Simulation summary

crystal	space group	case	theory	remark	result
Nb3Ru4Ga	R-3m	-	HSE06	-	mean density of states in a window of roughly ±0.4 eV centred on EF 0.653 states/eV per atom
BaCaZn	P4/nmm	-	PBEsol	-	mean density of states in a window of roughly ±0.4 eV centred on EF 0.926 states/eV per atom
Cu3Si	Pmmn	neutral vacant Cu site (site 2 of 2), periodic cell with 32 atoms	r²SCAN	-	mean density of states in a window of roughly ±0.4 eV centred on EF 0.270 states/eV per atom
YRhAu2	P4/mmm	Hf substituting for Y, 1 in 8	HSE06	-	mean density of states in a window of roughly ±0.4 eV centred on EF 0.188 states/eV per atom
CrN	I4/m	Co-for-Cr substitution, substituted fraction x = 1/12	PBEsol	-	mean density of states in a window of roughly ±0.4 eV centred on EF 0.677 states/eV per atom
Y2ScGa9	P4/mmm	-	HSE06	-	mean density of states in a window of roughly ±0.4 eV centred on EF 0.322 states/eV per atom
ZrPdIn5	P4/mmm	Cu-for-Pd substitution, substituted fraction x = 1/4	r²SCAN	-	mean density of states in a window of roughly ±0.4 eV centred on EF 0.456 states/eV per atom
VWGeSi3	P4mm	As-for-Ge substitution, substituted fraction x = 1/4	SOGGA	-	mean density of states in a window of roughly ±0.4 eV centred on EF 0.302 states/eV per atom
D019 WIr3	-	Co-for-W substitution, substituted fraction x = 1/6	PBEsol	-	mean density of states in a window of roughly ±0.4 eV centred on EF 0.619 states/eV per atom; spin polarisation in the vicinity of the Fermi level -10.93 %; total spin magnetic moment of the cell 3.249 Bohr magnetons; maximum site-projected spin moment 2.019 Bohr magnetons
Sc7CBr12	R3	I-for-Br substitution (site 3 of 4), substituted fraction x = 1/24	HSE06	doubtful: the cells may differ in a second way, such as a distortion that only some of them made, so their differences needn't come from the stated change	mean density of states in a window of roughly ±0.4 eV centred on EF 0.248 states/eV per atom
TaV2Ge6	C222	-	vdW-DF3-opt2	-	mean density of states in a window of roughly ±0.4 eV centred on EF 0.462 states/eV per atom
Fe5B2Si	Fmmm	-	HSE06	-	mean density of states in a window of roughly ±0.4 eV centred on EF 0.272 states/eV per atom; spin polarisation in the vicinity of the Fermi level -28.19 %; maximum site-projected spin moment 2.922 Bohr magnetons
Cu3NiTe4	P-43m	Bi substituting for Te, 1 in 16	LDA	-	mean density of states in a window of roughly ±0.4 eV centred on EF 0.725 states/eV per atom
VPd6Sb	P4/mmm	-	PBEsol	-	mean density of states in a window of roughly ±0.4 eV centred on EF 0.810 states/eV per atom; spin polarisation in the vicinity of the Fermi level 42.66 %; maximum site-projected spin moment 1.283 Bohr magnetons
Pd6SiSb2	P31m	Bi-for-Sb substitution, substituted fraction x = 1/12	LDA	-	mean density of states in a window of roughly ±0.4 eV centred on EF 0.338 states/eV per atom
AgCu4AuSn2	Amm2	neutral Cu-on-Au antisite, periodic cell with 32 atoms	r2SCAN+SOC	-	mean density of states in a window of roughly ±0.4 eV centred on EF 0.257 states/eV per atom
BaSbAsP	C2	-	vdW-DF3-opt2	-	mean density of states in a window of roughly ±0.4 eV centred on EF 0.161 states/eV per atom; ΔE_mix vs. C2/m BaSbAs2 and C2/m BaSbP2 10.11 meV/atom
ZrTaCo4	F-43m	Ti-for-Zr substitution, substituted fraction x = 1/4	r²SCAN	-	mean density of states in a window of roughly ±0.4 eV centred on EF 1.062 states/eV per atom; spin polarisation in the vicinity of the Fermi level 0.54 %; total spin magnetic moment of the cell 20.09 Bohr magnetons; maximum site-projected spin moment 1.548 Bohr magnetons
LaZrTe3	C2/m	-	HSE06	-	mean density of states in a window of roughly ±0.4 eV centred on EF 0.439 states/eV per atom
marcasite-type NiSe2	-	Co-for-Ni substitution, substituted fraction x = 1/8	r²SCAN	-	mean density of states in a window of roughly ±0.4 eV centred on EF 0.649 states/eV per atom
ZrSi2	C2/c	In-for-Si substitution (next to 4 Si and 4 Zr), substituted fraction x = 1/20	OFR2	-	mean density of states in a window of roughly ±0.4 eV centred on EF 0.226 states/eV per atom
A15 Ti3Pd	-	Au-for-Pd substitution, substituted fraction x = 1/8	r2SCAN+SOC	-	mean density of states in a window of roughly ±0.4 eV centred on EF 1.219 states/eV per atom
Zr2MnIr2NiAl2	P-4m2	-	HISS	-	mean density of states in a window of roughly ±0.4 eV centred on EF 0.254 states/eV per atom
CoPd2Ni5	R3m	Li-for-Ni substitution (site 3 of 5), 20% Li doping	optB88-vdW	-	mean density of states in a window of roughly ±0.4 eV centred on EF 1.334 states/eV per atom; spin polarisation in the vicinity of the Fermi level -55.62 %; total spin magnetic moment of the cell 4.379 Bohr magnetons; maximum site-projected spin moment 1.680 Bohr magnetons
AuAg2	I4/mmm	neutral Ag vacancy, 27-atom cell	HSE06	-	mean density of states in a window of roughly ±0.4 eV centred on EF 0.226 states/eV per atom
TiPt4Au4	Cm	-	r2SCAN+SOC	-	mean density of states in a window of roughly ±0.4 eV centred on EF 0.395 states/eV per atom
Ba8RhPt3	R-3m	-	MS0	-	mean density of states in a window of roughly ±0.4 eV centred on EF 0.583 states/eV per atom
Ba2MgGa7	P-4m2	Sn-for-Mg substitution, substituted fraction x = 1/4	r²SCAN	-	mean density of states in a window of roughly ±0.4 eV centred on EF 0.264 states/eV per atom
WPt5	R32	neutral W-on-Pt antisite (next to 9 Pt and 3 W), periodic cell with 24 atoms	r²SCAN	-	mean density of states in a window of roughly ±0.4 eV centred on EF 0.838 states/eV per atom
L12 Pt3Sn	Pm-3m	-	vdW-DF2	-	mean density of states in a window of roughly ±0.4 eV centred on EF 0.404 states/eV per atom
Co3AuSb12	R-3	neutral vacant Co site, periodic cell with 32 atoms	r2SCAN+rVV10	-	mean density of states in a window of roughly ±0.4 eV centred on EF 0.368 states/eV per atom
MgCu6Al	P-6m2	Zn substituting for Al, 1 in 6	PBEsol	-	mean density of states in a window of roughly ±0.4 eV centred on EF 0.299 states/eV per atom